Calculations on stannite Cu2CdSiTe4 with PBEsol (remark: doubtful) yield a mean electron effective mass of 0.05 electron masses.

With LDA, we obtain for cubic ScSn2TaO6 (space group Fm-3m) a mean electron effective mass of 0.24 electron masses.

Calculations on cubic Ba3SnO5 (space group P-43m) (lattice fixed to that of Ba3GeO5) with OFR2 yield a mean electron effective mass of 0.45 electron masses.

With PBEsol, we obtain for LuGe3O6H3 (space group R3m) a mean electron effective mass of 0.81 electron masses.

With r²SCAN, we obtain for cubic CdSc2O4 (space group Fd-3m) (pressure: 4 GPa) a mean electron effective mass of 0.39 electron masses.

Calculations on monoclinic ordered Rb1.5K0.5ZnPb (space group Pm) (biaxial ε∥ = -1.5%, (001) plane) with GLLB-SC yield a mean electron effective mass of 0.47 electron masses.

With mBJ, we obtain for orthorhombic ordered AlP0.4As0.2Sb0.4 (space group Imm2) a mean electron effective mass of 0.31 electron masses.

Calculations on monoclinic ordered Hf0.5Zr0.5Mo2O8 (space group C2) with r²SCAN yield a mean electron effective mass of 1.63 electron masses.